Computed values

Crystal; Case; Functional; Remark; Lattice thermal conductivity (T = 300 K, boundary mean free path Λb = 20 nm) [W/m·K]; Lattice thermal conductivity (T = 300 K, boundary mean free path Λb = 100 nm) [W/m·K]; Lattice thermal conductivity (T = 300 K, boundary mean free path Λb = 1000 nm) [W/m·K]
zinc-blende Ge0.5Si0.5; substitutional B on the Si site (B_Si), ordered structure, -1 charge state, defect concentration 1×10²⁰ cm⁻³, electron-phonon scattering neglected; r2SCAN + T-matrix and Boltzmann transport; "this method missed its lab check on dopants that give free carriers; the real, disordered material conducts heat much less well"; 9.21; 23.0; 54.6